Simulation summary

* Bi2O2Se (bismuth oxyselenide) (I4/mmm): PBE+D3(BJ) softest optical mode frequency at q = 0 (negative if unstable) 51.07 cm-1
* hcp cobalt metal (P63/mmc): MACE-MPA-0 (machine-learned potential) softest optical mode frequency at q = 0 (negative if unstable) 151.2 cm-1
* MgInGaO4 (Imma): MACE-MPA-0 (machine-learned potential) softest optical mode frequency at q = 0 (negative if unstable) 87.76 cm-1
* BaSnPCl (R3m): PET-OMat-S (machine-learned potential) softest optical mode frequency at q = 0 (negative if unstable) 66.66 cm-1
* In5AlSb6 (P3m1): GGA-PBEsol softest optical mode frequency at q = 0 (negative if unstable) 22.58 cm-1
* TiCoCuAl (P4mm): PET-OMat-S (machine-learned potential) softest optical mode frequency at q = 0 (negative if unstable) 142.6 cm-1
* CuScO2 (copper scandium oxide) (R3m), with the lattice vectors of CuGaO2: SevenNet-l3i5 (machine-learned potential) softest optical mode frequency at q = 0 (negative if unstable) 86.49 cm-1
* TaRe (Cmmm), ε_[010] = +1%, uniaxial: DFT-LDA softest optical mode frequency at q = 0 (negative if unstable) 143.3 cm-1
* ordered Sr0.5Ba0.5NbO3 (Fm-3m): MACE-MPA-0 (machine-learned potential) softest optical mode frequency at q = 0 (negative if unstable) -51.08 cm-1
* TiO2 (titania) (P42/nmc), with the lattice vectors of HfO2: r²SCAN softest optical mode frequency at q = 0 (negative if unstable) -138.6 cm-1, average ε_∞ 7.732, isotropically averaged refractive index n(λ → ∞) 2.781, birefringence Δn (n_e − n_o) -0.568 [measured: unstrained TiO2 (phase not stated): refractive index = 2.56; unstrained TiO2 (rutile, P42/mnm): electronic permittivity = 7 (single crystal, direction not clearly stated), size of the birefringence = 0.29 (at 589 nm, uniaxial positive)]
* Cd3Se4 (C2/m): MACE-MPA-0 (machine-learned potential) softest optical mode frequency at q = 0 (negative if unstable) 31.36 cm-1
* wurtzite BP (P63mc): DFT-LDA softest optical mode frequency at q = 0 (negative if unstable) 217.9 cm-1
* Sr2TiRuO6 (I4/m): MACE-MPA-0 (machine-learned potential) softest optical mode frequency at q = 0 (negative if unstable) 16.08 cm-1
* ordered Ga0.5Al0.5P (P-4m2), with the lattice vectors of GaAlAs2: GGA-PBEsol softest optical mode frequency at q = 0 (negative if unstable) 129.0 cm-1
* L12 MgAg3 (Pm-3m), +0.5% biaxial strain in the (001) plane: MACE-MPA-0 (machine-learned potential) softest optical mode frequency at q = 0 (negative if unstable) 89.56 cm-1
* CoFeN2 (P-4m2), +1.6% biaxial strain parallel to (001): GGA-PBEsol softest optical mode frequency at q = 0 (negative if unstable) 128.7 cm-1
* LiCuAl2 (P-3m1): GGA-PBE softest optical mode frequency at q = 0 (negative if unstable) 149.7 cm-1
* L10 NiFe (P4/mmm), at a pressure of 15 GPa: SevenNet-l3i5 (machine-learned potential) softest optical mode frequency at q = 0 (negative if unstable) 227.9 cm-1
* ScInGaN3 (Imm2), -1.2% biaxial strain parallel to (001): GGA-PBEsol softest optical mode frequency at q = 0 (negative if unstable) 109.8 cm-1, average ε_∞ 6.960, isotropically averaged refractive index n(λ → ∞) 2.638
* Ge5Si (P3m1), +1.5% biaxial strain in the (11-20) plane: Tersoff (force field) softest optical mode frequency at q = 0 (negative if unstable) 93.47 cm-1
* Al3As2Sb (P3m1), -4.5% biaxial strain parallel to (11-20): GGA-PBE softest optical mode frequency at q = 0 (negative if unstable) 43.54 cm-1
* AlGaNP (Pm), +0.75% shear strain between [001] and [100]: GGA-PBE softest optical mode frequency at q = 0 (negative if unstable) 59.53 cm-1
* Be2TaVB2 (P-6m2): MACE-MPA-0 (machine-learned potential) softest optical mode frequency at q = 0 (negative if unstable) 232.7 cm-1
* MnFe2Co (R-3m): MACE-MPA-0 (machine-learned potential) softest optical mode frequency at q = 0 (negative if unstable) 82.43 cm-1